Calculated properties

With r2SCAN+rVV10, we obtain for Fm-3m ZrC(100) on Pm-3m CsPbF3(100) (remark: this method failed a lab check: work of separation) a W_sep of 1.13 J m-2. With r2SCAN+rVV10, we obtain for I4/mcm AgAuF4(112) on R-3m TlErS2(0001) a W_sep of 0.489 J m-2, a d_min (film–substrate) of 2.83 Å and an interfacial dipole energy of 1.97 eV. Calculations on LaYO₃(100) deposited on ZnSnAs₂(110) with r2SCAN+rVV10 yield a W_sep of 1.32 J m-2, a d_min (film–substrate) of 1.97 Å and an interfacial dipole energy of -0.946 eV. Calculations on Pt(111) deposited on TaN(101̄0) [P6̄m2] with r2SCAN+rVV10 yield a W_sep of 2.80 J m-2, a d_min (film–substrate) of 2.05 Å and a CPD of 0.291 eV. Calculations on TaB₂(101̄1) deposited on GeSb₂Te₄(0001) with r2SCAN+rVV10 (remark: this method failed a lab check: work of separation) yield a W_sep of 0.669 J m-2. With r2SCAN+rVV10, we obtain for Cmcm NbB(001) on Fm-3m TaN(100) a W_sep of 3.56 J m-2, a d_min (film–substrate) of 2.16 Å and a CPD of 0.437 eV. With r2SCAN+rVV10, we obtain for Cu₂SnTe₃(010) deposited on BaSiO₃(001) (remark: this method failed a lab check: work of separation) a W_sep of 0.354 J m-2. Calculations on YSi(001) deposited on Ti(0001), fit 4 with r2SCAN+rVV10 yield a W_sep of 2.85 J m-2, a d_min (film–substrate) of 2.57 Å and a CPD of -1.45 eV.